Simulation summary

According to MS1, Sb_As (4-fold site) in La2MnIr4As3 (C222, no. 21) (site fraction 1/9) (remark: not the ground state) has a mean density of states in a window of roughly ±0.4 eV centred on E_F of 0.523 states/eV per atom, a spin polarization around the Fermi energy of -9.34 %, a total magnetic moment per cell of 12.12 μ_B and a maximum local spin moment of 3.797 μ_B.
At the HSE06 level, Ba2MnO3 (C2/c, no. 15) (remark: not the ground state) shows a computed largest energy gap near the Fermi level of 2.706 eV, a computed energy separation between the highest filled and lowest empty states of 2.706 eV and a maximum local spin moment of 4.132 μ_B.
According to PBEsol, the (10-10) face of U3O8 (P-62m, no. 189) (11.7 Å thick film) has a mean nearest-neighbour (NN) spacing of 2.056 angstrom, a separation of the film's two opposite outermost atomic planes of 10.46 angstrom and a shortest nearest-neighbor distance of 1.963 angstrom.
At the r²SCAN0 level, Pb5CdSe3Te3 (P3m1) shows a computed largest energy gap near the Fermi level of 1.717 eV and a computed energy separation between the highest filled and lowest empty states of 1.717 eV.
According to r²SCAN+D3(BJ), V_S[0] (next to 2 Ta and 1 W) in TaWS4 (Pmmn, no. 59) (24-atom host supercell) has a mean density of states in a window of roughly ±0.4 eV centred on E_F of 0.331 states/eV per atom.
At the HSE06 level, GaAl2BN4 (I-4, no. 82) shows a computed bandgap energy of 4.33 eV.
At the PBEsol level, V_Mg[0] in ordered Mg0.25Cd0.75Se (P3m1, no. 156) (32-atom host supercell) (remark: doubtful: the moment doesn't fit the electron count, so bands are partly filled on this k-mesh) shows a total magnetic moment per cell of 0.711 μ_B and a maximum local spin moment of 0.125 μ_B.
According to HSE06, the (10-10) surface of Be3N2 (P63/mmc) (7.4 Å film) has a CBM depth below vacuum of 1.83 eV.
At the r²SCAN+rVV10 level, Pd3Ni3Ge2Si (P-62m, no. 189) shows a mean density of states in a window of roughly ±0.2 eV centred on E_F of 0.268 states/eV per atom.
According to rev-vdW-DF2, Br_Te (site 2 of 2) in PdTe2 (Pnma, no. 62) (site fraction 1/16) (remark: doubtful: it includes the strain energy of another functional's geometry) has a substitutional energy of -0.07 eV.
At the HSE06 level, the (110) face of W2Mo13 (P-1, no. 2) (8.4 Å thick film) (remark: doubtful: it includes the strain energy of another functional's geometry) shows a γ_surf of 3.67 J/m^2.
According to PBEsol+DMFT, CoV2S4 (C2/m, no. 12) has a maximum long-time d-shell magnetic moment in the paramagnetic phase of 0.356 μ_B, an instantaneous d-shell moment (maximum over sites) of 1.850 μ_B and an effective mass enhancement of 1.467.
At the r2SCAN level, V_F[0] in K2PdF4 (P4/mmm, no. 123) (28-atom supercell, referenced to the pure elements) shows an E_f of 4.14 eV.
At the r2SCAN level, VCr3Mo2Ge2 (C2) shows a mean density of states in a window of roughly ±0.4 eV centred on E_F of 0.621 states/eV per atom and a mixing energy relative to Cr3Mo3Ge2 and V3Cr3Ge2 in the R32 structure of -2.705 meV/atom.
At the HSE06 level, V_Cr[0] (site 3 of 3) in Cr5S8 (C2/m, no. 12) (26-atom host supercell) (remark: not the ground state) shows a maximum local spin moment of 2.844 μ_B.
According to r2SCAN, Mg2Sc3Hf (P4/mmm, no. 123) has a unit cell dimension a of 3.241 angstrom and a length of lattice vector c of 13.36 angstrom.
According to HSE06, Ta2NbSe12I (P-421c) (remark: doubtful: the cells may differ in a second way, such as a distortion that only some of them made, so their differences needn't come from the stated change) has a computed bandgap energy of 0.83 eV.
At the PBEsol level, Al substituting for Ni (site 1 of 2) in Ni3GeS4 (I-42m) (1 in 12) shows a unit cell dimension a of 5.081 angstrom, a length of lattice vector c of 10.27 angstrom, a ⟨d⟩ from the doped site to its 4 NNs of 2.287 angstrom and a relative change in volume per atom of 1.490 %.
According to PBEsol, CoPt3Ni2 (Cmmm) has a magnetic moment of 0.71 μ_B/atom.
At the rVV10 level, a sheet of Mn2CoO6 (P-31m) (2 layers) shows a cleavage energy of 0.73 J/m^2.
According to r²SCAN+D4, the (001) surface of CsI2Br (Pnma) (14.5 Å film) has an ionization potential of 6.27 eV.
At the LDA level, Sc5Ga2N7 (C2/m, no. 12) (remark: doubtful: it includes the strain energy of another functional's geometry) shows a ΔE_f of -1.70 eV per atom.
At the LDA level, Bi_Hf in BaHfS3 (Cmmm, no. 65) (site fraction 1/6) (remark: doubtful: the moment doesn't fit the electron count, so bands are partly filled on this k-mesh) shows a total magnetic moment per cell of 0.710 μ_B and a maximum local spin moment of 0.072 μ_B.
According to SCAN+rVV10, the (010) face of WAlO4 (Cmmm, no. 65) (13.3 Å thick film) has a mean density of states in a window of roughly ±0.2 eV centred on E_F of 0.284 states/eV per atom.